An O atom (neighbours Ga at 1.84 Å (which has 4 O), Ga at 1.88 Å (5 O), Ga at 1.93 Å (5 O)) in a-GaZnO (Ga:Zn = 5:1) (quenched sample no. 8, free of defects, convolved with a 1 eV broadening function, energies calibrated on the observed peak of ZnO) was studied in r2SCAN with half a core hole (remark: such values missed their lab check; a learned potential made the glass), where its E_onset (O K-edge, σ = 0.25 Mb) equals 533.00 eV, its centroid energy of the O K-edge absorption spectrum between 528 and 548 eV equals 539.53 eV, its O K-edge XANES peak energy (peak 1 of 2) equals 535.3 eV and its energy of the 2nd of 2 maxima in the oxygen K-edge X-ray absorption spectrum equals 540.2 eV.

Within r2SCAN with half a core hole, an O atom (neighbours Ga at 1.92 Å (which has 6 O), Ga at 2.04 Å (5 O), In at 2.12 Å (6 O), In at 2.28 Å (6 O)) in non-crystalline In–Ga–Zn oxide with [In]:[Ga]:[Zn] = 1:4:1 (quenched sample no. 8, free of defects, convolved with a 1 eV broadening function, energies calibrated on the observed peak of ZnO) (remark: such values missed their lab check; a learned potential made the glass) is found to have an E_onset (O K-edge, σ = 0.25 Mb) of 532.51 eV, a centroid energy of the O K-edge absorption spectrum between 528 and 548 eV of 539.15 eV, an O K-edge XANES peak energy (peak 1 of 2) of 534.3 eV and an energy of the 2nd of 2 maxima in the oxygen K-edge X-ray absorption spectrum of 540.6 eV.

Within r2SCAN with a full core hole, an O atom (neighbours Ga at 1.80 Å (which has 4 O), In at 2.02 Å (6 O), In at 2.22 Å (7 O)) in a-InGaO (In:Ga = 1:2) (quenched sample no. 7, free of defects, convolved with a 1 eV broadening function, energies calibrated on the observed peak of ZnO) (remark: such values missed their lab check; a learned potential made the glass) is found to have an E_onset (O K-edge, σ = 0.25 Mb) of 531.84 eV, a centroid energy of the O K-edge absorption spectrum between 528 and 548 eV of 538.81 eV, an O K-edge XANES peak energy (peak 1 of 3) of 533.2 eV, an energy of the 2nd of 3 maxima in the oxygen K-edge X-ray absorption spectrum of 535.5 eV and an O K-edge absorption peak energy (3rd of 3 peaks) of 540.0 eV.

Within r2SCAN with a full core hole, a random O atom in amorphous In-Ga-Zn oxide (In:Ga:Zn = 2:3:1) (defect-free) (remark: such values missed their lab check; a learned potential made the glass) is found to have a mean O K-edge absorption onset over the 3 sites bonded to 1 In, 1 Ga and 1 Zn (cross-section threshold 0.25 Mb, 1 eV broadening, calibrated to the measured ZnO peak) of 532.18 eV, a mean O K-edge centroid energy for 64 sites (528–548 eV window, 1 eV broadening, calibrated against the experimental ZnO peak) of 538.57 eV, a min E_centroid across 64 sites for O K-edge XAS (528–548 eV, 1 eV broadening, calibrated on the measured ZnO peak) of 538.12 eV, a spectral centre of mass of the O K-edge absorption (528 to 548 eV, 1 eV smearing, calibrated using the measured peak of ZnO, maximum among 64 sites) of 539.11 eV, an O K-edge NEXAFS centroid variability between sites (1 SD, n = 64) of 0.21 eV and a mean O K-edge absorption centroid energy of the 7 O atoms bonded to 2 Ga and 1 Zn (window 528–548 eV, broadening 1 eV, energy scale calibrated to the measured peak of ZnO) of 538.69 eV.

Within LAK with a full core hole on r2SCAN geometries, an O atom (of a hydroxyl; neighbours Zn at 1.99 Å (which has 4 O), Zn at 1.99 Å (4 O), Zn at 1.99 Å (4 O); H at 1.033 Å; 1.03 Å from the defect) at interstitial H (charge +1; as a hydroxyl; nearest metals Zn at 2.4 Å, Zn at 2.4 Å, Zn at 2.5 Å, Zn at 2.5 Å and In at 3.0 Å) in a-InZnO (In:Zn = 1:3) (broadened by 1 eV, energy scale aligned to the experimental peak of ZnO) (remark: such values missed their lab check; a learned potential made the glass; includes a lasting rearrangement of the glass) is found to have an E_onset (O K-edge, σ = 0.25 Mb) of 533.63 eV, a centroid energy of the O K-edge absorption spectrum between 528 and 548 eV of 539.83 eV, an O K-edge XANES peak energy (peak 1 of 2) of 535.5 eV and an energy of the 2nd of 2 maxima in the oxygen K-edge X-ray absorption spectrum of 540.3 eV.

An O atom (neighbours Ga at 1.80 Å (which has 4 O), Ga at 1.84 Å (4 O), Ga at 2.10 Å (5 O); 2.5 Å from the defect) at an O vacancy (charge 0; the missing O was bonded to 4 Ga; nearest metals Ga at 1.2 Å, Ga at 1.7 Å, Ga at 2.2 Å, Ga at 2.5 Å and Ga at 3.5 Å) in amorphous form of Ga2O3 (broadened by 1 eV, energy scale aligned to the experimental peak of ZnO) was studied in r2SCAN with half a core hole (remark: such values missed their lab check; a learned potential made the glass), where its E_onset (O K-edge, σ = 0.25 Mb) equals 532.59 eV, its centroid energy of the O K-edge absorption spectrum between 528 and 548 eV equals 539.27 eV, its O K-edge XANES peak energy (peak 1 of 4) equals 534.0 eV, its energy of the 2nd of 4 maxima in the oxygen K-edge X-ray absorption spectrum equals 539.3 eV, its O K-edge absorption peak energy (3rd of 4 peaks) equals 543.0 eV and its energy position of peak 4 of 4 in the O K-edge X-ray absorption near-edge structure equals 546.4 eV.

Within r2SCAN with a full core hole, an O atom (neighbours Ga at 2.01 Å (which has 4 O), Zn at 2.05 Å (4 O), Zn at 2.06 Å (4 O), In at 2.23 Å (6 O); 2.28 Å from the defect) at an O vacancy (charge +2; the missing O was bonded to 2 Ga and 2 Zn; nearest metals Ga at 1.7 Å, Zn at 2.1 Å, Ga at 2.5 Å, Zn at 2.7 Å and Ga at 3.1 Å) in a-InGaZnO4 at a low density of 4.75 g/cm³ (broadened by 1 eV, energy scale aligned to the experimental peak of ZnO) (remark: such values missed their lab check; a learned potential made the glass; includes a lasting rearrangement of the glass) is found to have an E_onset (O K-edge, σ = 0.25 Mb) of 531.86 eV, a centroid energy of the O K-edge absorption spectrum between 528 and 548 eV of 538.07 eV, an O K-edge XANES peak energy (peak 1 of 2) of 533.1 eV and an energy of the 2nd of 2 maxima in the oxygen K-edge X-ray absorption spectrum of 536.0 eV.

Within r2SCAN with a full core hole, an O atom (neighbours In at 2.07 Å (which has 5 O), In at 2.10 Å (6 O), In at 2.20 Å (6 O)) in a-InZnO (In:Zn = 5:1) (defect-free, quenched sample 2, rearranged to a lower-energy structure, broadened by 1 eV, energy axis aligned to the experimental ZnO peak) (remark: such values missed their lab check; a learned potential made the glass) is found to have an E_onset (O K-edge, σ = 0.25 Mb) of 531.11 eV, a centroid energy of the O K-edge absorption spectrum between 528 and 548 eV of 538.21 eV, an O K-edge XANES peak energy (peak 1 of 4) of 533.3 eV, an energy of the 2nd of 4 maxima in the oxygen K-edge X-ray absorption spectrum of 535.7 eV, an O K-edge absorption peak energy (3rd of 4 peaks) of 537.8 eV and an energy position of peak 4 of 4 in the O K-edge X-ray absorption near-edge structure of 547.1 eV.

Within r2SCAN with a full core hole, an O atom (neighbours Zn at 1.98 Å (which has 4 O), In at 2.20 Å (6 O), In at 2.26 Å (5 O), Zn at 2.27 Å (5 O)) in a-InZnO (In:Zn = 2:1) (quenched sample no. 4, free of defects, convolved with a 1 eV broadening function, energies calibrated on the observed peak of ZnO) (remark: such values missed their lab check; a learned potential made the glass) is found to have an E_onset (O K-edge, σ = 0.25 Mb) of 531.54 eV, a centroid energy of the O K-edge absorption spectrum between 528 and 548 eV of 537.81 eV, an O K-edge XANES peak energy (peak 1 of 3) of 534.4 eV, an energy of the 2nd of 3 maxima in the oxygen K-edge X-ray absorption spectrum of 537.4 eV and an O K-edge absorption peak energy (3rd of 3 peaks) of 544.1 eV.

Within LAK with a full core hole on r2SCAN geometries, an O atom (neighbours Zn at 1.93 Å (which has 4 O), Zn at 1.97 Å (4 O), Zn at 1.99 Å (4 O), Zn at 2.02 Å (5 O)) in amorphous Ga-Zn oxide (Ga:Zn = 1:5) (defect-free, quenched sample 7, rearranged to a lower form, 1 eV broadening, energy scale calibrated to ZnO's measured peak) (remark: such values missed their lab check; a learned potential made the glass) is found to have an E_onset (O K-edge, σ = 0.25 Mb) of 531.93 eV, a centroid energy of the O K-edge absorption spectrum between 528 and 548 eV of 538.58 eV, an O K-edge XANES peak energy (peak 1 of 4) of 533.4 eV, an energy of the 2nd of 4 maxima in the oxygen K-edge X-ray absorption spectrum of 535.8 eV, an O K-edge absorption peak energy (3rd of 4 peaks) of 541.1 eV and an energy position of peak 4 of 4 in the O K-edge X-ray absorption near-edge structure of 544.8 eV.

An O atom (neighbours Ga at 1.84 Å (which has 4 O), Zn at 1.94 Å (4 O), Zn at 2.20 Å (5 O), Zn at 2.40 Å (5 O); 3.26 Å from the defect) at an O vacancy (charge +2; the missing O was bonded to 2 In and 2 Zn; nearest metals Zn at 2.4 Å, In at 2.6 Å, Zn at 2.6 Å, In at 2.7 Å and In at 3.3 Å) in non-crystalline In–Ga–Zn oxide with [In]:[Ga]:[Zn] = 5:1:3 (broadened by 1 eV, energy scale aligned to the experimental peak of ZnO) was studied in r2SCAN with half a core hole (remark: such values missed their lab check; a learned potential made the glass; includes a lasting rearrangement of the glass), where its E_onset (O K-edge, σ = 0.25 Mb) equals 531.49 eV, its centroid energy of the O K-edge absorption spectrum between 528 and 548 eV equals 538.57 eV, its O K-edge XANES peak energy (peak 1 of 2) equals 535.0 eV and its energy of the 2nd of 2 maxima in the oxygen K-edge X-ray absorption spectrum equals 537.6 eV.

Within r2SCAN with half a core hole, an O atom (neighbours Ga at 1.93 Å (which has 5 O), Zn at 1.98 Å (4 O), In at 2.25 Å (5 O), In at 2.37 Å (5 O); 2.55 Å from the defect) at an O vacancy (charge 0; the missing O was bonded to 1 In, 1 Ga and 1 Zn; nearest metals Ga at 1.4 Å, In at 1.8 Å, Zn at 2.0 Å, In at 3.6 Å and In at 3.8 Å) in non-crystalline In–Ga–Zn oxide with [In]:[Ga]:[Zn] = 2:1:1 (broadened by 1 eV, energy scale aligned to the experimental peak of ZnO) (remark: such values missed their lab check; a learned potential made the glass) is found to have an E_onset (O K-edge, σ = 0.25 Mb) of 531.33 eV, a centroid energy of the O K-edge absorption spectrum between 528 and 548 eV of 538.68 eV, an O K-edge XANES peak energy (peak 1 of 3) of 533.4 eV, an energy of the 2nd of 3 maxima in the oxygen K-edge X-ray absorption spectrum of 536.6 eV and an O K-edge absorption peak energy (3rd of 3 peaks) of 540.0 eV.

Within LAK with a full core hole on r2SCAN geometries, an O atom (neighbours In at 2.07 Å (which has 5 O), In at 2.09 Å (6 O), In at 2.09 Å (6 O)) in amorphous In-Ga oxide (In:Ga = 1:1) (defect-free, quenched sample 8, 1 eV broadening, energy scale calibrated to ZnO's measured peak) (remark: such values missed their lab check; a learned potential made the glass) is found to have an E_onset (O K-edge, σ = 0.25 Mb) of 531.35 eV, a centroid energy of the O K-edge absorption spectrum between 528 and 548 eV of 538.35 eV, an O K-edge XANES peak energy (peak 1 of 2) of 532.9 eV and an energy of the 2nd of 2 maxima in the oxygen K-edge X-ray absorption spectrum of 538.4 eV.

Within r2SCAN with a full core hole, an O atom (neighbours Ga at 1.85 Å (which has 4 O), Ga at 1.92 Å (4 O), Ga at 2.01 Å (5 O), Zn at 2.22 Å (4 O); 2.58 Å from the defect) at an O vacancy (charge +2; the missing O was bonded to 1 Ga and 3 Zn; nearest metals Ga at 2.1 Å, Zn at 2.2 Å, Zn at 2.2 Å, Zn at 2.2 Å and Ga at 3.0 Å) in a-GaZnO (Ga:Zn = 1:1) (broadened by 1 eV, energy scale aligned to the experimental peak of ZnO) (remark: such values missed their lab check; a learned potential made the glass; includes a lasting rearrangement of the glass) is found to have an E_onset (O K-edge, σ = 0.25 Mb) of 533.18 eV, a centroid energy of the O K-edge absorption spectrum between 528 and 548 eV of 538.91 eV, an O K-edge XANES peak energy (peak 1 of 3) of 535.1 eV, an energy of the 2nd of 3 maxima in the oxygen K-edge X-ray absorption spectrum of 537.3 eV and an O K-edge absorption peak energy (3rd of 3 peaks) of 538.8 eV.

An O atom (neighbours Ga at 1.85 Å (which has 4 O), In at 2.19 Å (6 O), In at 2.22 Å (4 O); 3.24 Å from the defect) at an O vacancy (charge 0; the missing O was bonded to 3 In and 1 Zn; nearest metals In at 1.9 Å, Zn at 1.9 Å, In at 2.1 Å, In at 3.2 Å and Zn at 3.5 Å) in amorphous In-Ga-Zn oxide (In:Ga:Zn = 3:2:1) (1 eV broadening, energy scale calibrated to ZnO's measured peak) was studied in r2SCAN with half a core hole (remark: such values missed their lab check; a learned potential made the glass; it may ionize in a larger cell), where its E_onset (O K-edge, σ = 0.25 Mb) equals 531.29 eV, its centroid energy of the O K-edge absorption spectrum between 528 and 548 eV equals 538.21 eV, its O K-edge XANES peak energy (peak 1 of 3) equals 534.0 eV, its energy of the 2nd of 3 maxima in the oxygen K-edge X-ray absorption spectrum equals 536.3 eV and its O K-edge absorption peak energy (3rd of 3 peaks) equals 544.2 eV.

Within LAK with a full core hole on r2SCAN geometries, an O atom (neighbours Zn at 2.01 Å (which has 4 O), Zn at 2.03 Å (4 O), In at 2.04 Å (5 O), In at 2.18 Å (6 O)) in non-crystalline In–Ga–Zn oxide with [In]:[Ga]:[Zn] = 5:1:6 (quenched sample no. 7, free of defects, convolved with a 1 eV broadening function, energies calibrated on the observed peak of ZnO) (remark: such values missed their lab check; a learned potential made the glass) is found to have an E_onset (O K-edge, σ = 0.25 Mb) of 531.71 eV, a centroid energy of the O K-edge absorption spectrum between 528 and 548 eV of 538.43 eV, an O K-edge XANES peak energy (peak 1 of 3) of 533.8 eV, an energy of the 2nd of 3 maxima in the oxygen K-edge X-ray absorption spectrum of 539.2 eV and an O K-edge absorption peak energy (3rd of 3 peaks) of 541.9 eV.